First-principles data

gaseous [V(OH)4]2 by PBE0-D3(BJ) (remark: a ground state's spin is unsure) => permanent electric dipole moment 0.49 D, E(HOMO) -7.25 eV, calculated E_gap (HOMO-LUMO) 4.77 eV, E_ZPVE 297.5 kJ mol⁻¹, S°_298 514 J/(mol K), harmonic frequency of the mode with the highest IR intensity 765 cm⁻¹
Si dangling-bond defect of the Si_2O≡Si type near the interface of Al2O3 on Si(001), 0.6 Å into the Si from interface 1, the upper (001) face of Si against Al2O3, total charge 0, reaction: Si• + HF → Si-F + H by DFT (r2SCAN) (remark: one path at one site in one model; a route with other bond changes is lower; the released atom ends up bonded, not free; only H's modes are counted; not checked against measurements) => ΔZPE of the forward barrier for H -0.201 eV, zero-point energy contribution to the forward reaction barrier for deuterium -0.142 eV, ΔZPE of the reverse barrier with hydrogen -0.109 eV, ΔZPE of the reverse barrier with deuterium -0.077 eV, change in reaction energy due to zero-point energy, for hydrogen -0.092 eV, reaction ZPE change, products minus reactants, with D -0.065 eV
pristine β-Si3N4(0001), C atom (bonded to H, 2 C and Ru, and to Si of the surface) of intact adsorbed RuCp2, adsorbed at a surface density of 0.67 × 10¹⁴ per cm² by PBEsol ΔSCF on r2SCAN+rVV10 geometries (remark: its lab check passed, but had no case like this; the surface is metastable, as it has a lower form; partly dissociated, with a bond stretched by over 18%) => binding energy Eb of the carbon 1s level with respect to the vacuum level of the surface without adsorbates (calibrated to one measured line) 291.02 eV
transition state for the gas-phase ligand-exchange reaction MoOF4 + SiH(CH3)3 → MoH(O)F3 + SiF(CH3)3, on the singlet surface by ωB97X-D3(BJ) => bond-breaking Mo···F distance 2.07 angstrom, Mayer bond index of the breaking Mo···F bond 0.41, bond-breaking Si···H distance 1.70 angstrom, Mayer bond index of the breaking Si···H bond 0.36, length of the forming Mo–H bond 1.81 angstrom, forming-bond Mo-H Mayer BO 0.55
S-substitutional N in freestanding ML 1T-PtS2 by r2SCAN+rVV10 + spin-orbit coupling (remark: such values missed their lab check) => transition level ε(0/+) measured from the VBM -0.24 eV, transition level ε(0/+) measured down from the CBM 2.25 eV, (+1/0) charge transition level relative to the vacuum level -6.84 eV, transition level ε(-/0) measured from the VBM 1.77 eV, transition level ε(-/0) measured down from the CBM 0.24 eV, (0/-1) charge transition level relative to the vacuum level -4.82 eV
added Be atom in a-Ti42C17N41, initially placed in the largest voids and relaxed, averaged over sites by RPBE on r2SCAN geometries (remark: the same calculation in r2SCAN missed its lab check; a learned potential made the glass; other atoms move most in some hops; some hops end in hardly any well; some hops don't start from their lowest state; single hops understate the barrier to diffusion) => lowest barrier for a single hop 0.60 eV, E_sol at the saddle point of the easiest hop, referenced to bulk Be 0.19 eV
Ne + Au system (two neutral atoms in free space), lowest-lying state found, central collision (b = 0), energy in the centre-of-mass frame by scalar-relativistic CCSD(T) (remark: not checked against measurements) => minimum internuclear distance at a collision energy of 1000 eV 0.528 angstrom, minimum internuclear distance at a collision energy of 3000 eV 0.3611 angstrom
atomic O adsorbed on Mo(321) by rev-vdW-DF2 => total net Bader charge summed over the adsorbate atoms -1.09 e, work function shift on adsorption at 1 adsorbate per 1.11 nm² 0.09 eV, wavenumber of the stiffest harmonic adsorbate mode 491 cm⁻¹
bare C54-TiSi2(001), reaction Mo(NMe2)4 → C8H23MoN4* + H* (by C-H scission; Mo(NMe2)4 = tetrakis(dimethylamido)molybdenum), 1.57 nm² cell, gas at 10 Pa by transition-state theory on rev-vdW-DF2//r2SCAN+rVV10 (remark: this method missed its lab check on sticking probabilities; assumes that the H is carried off; other bonds change too; the slab has a lower form) => log10 of net reaction events per site per second at 150 °C, disregarding competing reactions 4.2, log10 of net reaction events per site per second at 250 °C, disregarding competing reactions 4.1, log10 of net reaction events per site per second at 350 °C, disregarding competing reactions 4.1, log10 of net reaction events per site per second at 450 °C, disregarding competing reactions 4.1
initially bare Ge(100), with buckled dimers (p(2×2)), after adsorbing 6.3 N per nm², 1.28 nm² cell by HSE06//r2SCAN+rVV10 (remark: a rebuilt layer, which a real surface needn't reach; r2SCAN+rVV10 missed its lab check on level shifts) => VBM of the upper half of the slab vs. vacuum -4.95 eV, LUMO level of the upper half of the slab relative to vacuum -4.00 eV
the reaction cyclo[CH2CH2CH2CH2CH2]* → cyclo[CH2CH2CH2CH2CH]* + H* on Al-terminated γ-TiAl(110) by optB88-vdW//rev-vdW-DF2 (remark: not checked against measurements) => energy of reaction with all species adsorbed separately 0.18 eV
gaseous HfH3, name: hafnium trihydride by ωB97X-D3(BJ) => distance from central Hf to ligand H 1.874 angstrom, bond angle ∠(H–Hf–H) 119 °